Simulation summary

Formula	System	Functional	Remark	Result
aqueous Ga-N scission with HBr as the etching species (Ga(OH)2(H2O)-NHGa(OH)2(H2O) cluster for GaN)	via initial addition of the incoming ligand to the metal, 1 M etchant as a preformed complex, 3 added explicit waters	LC-ωPBE-D3(BJ)/SMD//B3LYP-D4	this method missed its lab check; includes the metal's uptake of water; the metal may hold too few waters; forms with a further bridge, which can be much lower, were left out	Gibbs energy of the first transition state relative to the separated reactants (Ga-Br forms, 25 °C) -23.0 kJ/mol
aqueous W-O scission with H2O2 as the etching species (no O-O cleavage, WO2(OH)-OWO2OH cluster for WO3)	3 additional explicit H₂O, etchant at 1 mol L⁻¹, path starting with binding of the new group at the metal center	PBE0-D3(BJ)/SMD//B3LYP-D4	this method missed its lab check; includes the metal's uptake of water; the metal may hold too few waters; forms with a further bridge, which can be much lower, were left out	Gibbs energy of the first transition state relative to the separated reactants (W-O forms, 25 °C) -6.3 kJ/mol; Gibbs energy of the first intermediate relative to the separated reactants (with the bond whole and a new group other than water on the metal, 25 °C) -19.6 kJ/mol; Gibbs energy of the second transition state relative to the separated reactants (H transfer, 25 °C) 7.5 kJ/mol; Gibbs energy of the second intermediate relative to the separated reactants (with the bond whole and a new group other than water on the metal, 25 °C) -16.8 kJ/mol; Gibbs energy of the third transition state relative to the separated reactants (W-O breaks and H transfer, 25 °C) -13.1 kJ/mol
aqueous Al-P scission with H3PO4 as the etching species (Al(OH)2(H2O)-PH2 cluster for AlP)	3 additional explicit H₂O, etchant at 1 mol L⁻¹, path starting with binding of the new group at the metal center	ωB97M-V/C-PCM//B3LYP-D4	this method missed its lab check; in ωB97M-V/SMD it lies below a neighboring minimum, so is no barrier from that side; includes the metal's uptake of water; the metal may hold too few waters	Gibbs energy of the first transition state relative to the separated reactants (Al-O forms and H transfer, 25 °C) -7.3 kJ/mol; Gibbs energy of the second transition state relative to the separated reactants (3 H transfers, 25 °C) 3.2 kJ/mol; Gibbs energy of the fourth transition state relative to the separated reactants (Al-P breaks, 25 °C) -104.2 kJ/mol